Computed values

With mTASK, we obtain for tetragonal Hf2FePtSb2 [I-42d] (remark: doubtful) an electron effective mass m* of 2.33 m₀.